Calculated properties

IrI₄ (C2/m) / r2SCAN+rVV10 / hole density-of-states effective mass 1.0 m_0 / effective density of states in the valence band at 300 K 2.6e+19 cm^-3 / VB1–VB2 splitting 0.23 eV